Simulation summary

formula	symmetry	method	result
rhombohedral Nb2Ti3Sr4O15	R-3m, #166	r2SCAN	m_h* (ab plane) 2.1 m0; hole mass parallel to the c-axis 2.6 m0
KHg2(SO3)Cl3	Cmc21	r2SCAN+rVV10	m_h* along a 2.9 m0; hole mass parallel to the c-axis 2.9 m0